First-principles data

formula	space group	case	method	computed energy band gap [eV]
Sc2Al3SiGe	P-1	+1.5% biaxial strain in the (001) plane	HSE06	0.00
Sr2AgO2I	R-3m	-	HSE06	3.80
ScAlO3	R-3c	-	r2SCAN	4.46
Ba2TlNbO6	C2/m	-	rev-vdW-DF2	2.14
C8H6N2O2Te4	P-1	+3% biaxial strain in the (010) plane, other dimensions held	HSEsol	0.30
Sn2Ge5Se7	R-3m	+3% biaxial strain in the (0001) plane	WC	0.00
Y5N	R-3m	-2.25% uniaxial strain along [1-100], other dimensions held	HSE06	0.00
Lu4ZrAg5	P4/mmm	-	PBEsol	0.00
KInTe	Cmcm	-	CAM-B3LYP	2.52
La2Mo2C3	C2/m	+3% biaxial strain in the (100) plane	PBEsol	0.00
2H-tantalum disulfide	P63/mmc	-1.2% uniaxial strain along [1-100]	OFR2	0.00
Mg2SbP3	Cmc21	-	PBEsol+D3(BJ)	0.85
Pb2ZrTiO6	P4/mmm	-	DD-r²SCANH	2.98
SrHfSe3	Amm2	-	HSE06	0.83
Zr3Se	Cmcm	+3% uniaxial strain along [010]	HSE06	0.00
BiAs3Se6	P21/m	-	B3LYP	1.52